{"formula": "carbon (C)", "sg": "Fd-3m", "case": "O-vacancy complex, q = +2", "xc": "DFT-r2SCAN", "remark": "such values missed their lab check", "ΔE_B(C 1s) relative to the perfect crystal (initial state, mean of 3 atoms 2.0 Å from the defect centre) [eV]": 3.30, "carbon 1s initial-state chemical shift in binding energy, referenced to the perfect lattice and averaged over the 2 atoms in the lower-valued of 2 distinct sets lying 2.1 Å from the centre of the defect [eV]": 1.81, "C 1s BE(defective) − BE(pristine), initial state only, single atom, higher-valued of 2 kinds of site at 2.1 Å from the defect centre [eV]": 1.89, "carbon 1s initial-state chemical shift in binding energy, referenced to the perfect lattice and averaged over the 6 atoms in the lower-valued of 2 distinct sets lying 2.6 Å from the centre of the defect [eV]": 1.59, "C 1s BE(defective) − BE(pristine), initial state only, 2-atom mean for the higher-valued of 2 kinds of site at 2.6 Å from the defect centre [eV]": 1.65, "ΔE_B(C 1s) relative to the perfect crystal (initial state, mean of 3 atoms 3.1 Å from the defect centre) [eV]": 1.41}
{"formula": "4H-carborundum", "case": "substitutional F impurity at the C site, 4H structure, charge state +3, at the carbon site coordinated by 4 silicon atoms at 1.88 to 1.90 Å", "xc": "DFT-r2SCAN", "remark": "such values missed their lab check", "ΔE_B(C 1s) relative to the perfect crystal (initial state, mean of 3 atoms 2.9 Å from the defect centre) [eV]": 1.29, "ΔE_B(C 1s) relative to the perfect crystal (initial state, mean of 5 atoms 3.1 Å from the defect centre) [eV]": 1.44, "ΔE_B(C 1s) relative to the perfect crystal (initial state, mean of 4 atoms 3.2 Å from the defect centre) [eV]": 1.48}